r2SCAN ΔSCF run on amorphous InGaZnO4 of low density (5.53 g/cm³), O atom (of a hydroxyl; neighbours Ga at 2.09 Å (which has 5 O), In at 2.32 Å (5 O), In at 2.49 Å (6 O); H at 0.982 Å; 0.98 Å from the defect) at interstitial H (charge -1; as a hydroxyl; nearest metals Ga at 2.6 Å, Ga at 2.7 Å, Zn at 2.8 Å, In at 2.9 Å and In at 3.0 Å) (remark: a learned potential made the glass; metals trap two of the electrons, and in HSE06 such forms are almost never as stable as charge +1; includes a lasting rearrangement of the glass; without the cell's charged background, about 0.2 eV higher per unit of positive charge) finished: ΔEB(O 1s) with respect to the pristine-film O average = -0.04 eV